Computed values

PBEsol ΔSCF on r2SCAN geometries run on monoclinic ZrO2, substitutional C on the O site next to substitutional Cl on the O site, charge +3, on the O site with 3 Zr at 2.05 to 2.16 Å, atom: Zr with 5 O at 2.04 to 2.21 Å, 1 Cl at 2.45 Å and 1 C at 2.52 Å, 2.2 Å from the defect (remark: such values missed their lab check, which had only other elements) finished: Zr 3d BE shift vs. pristine crystal = 0.15 eV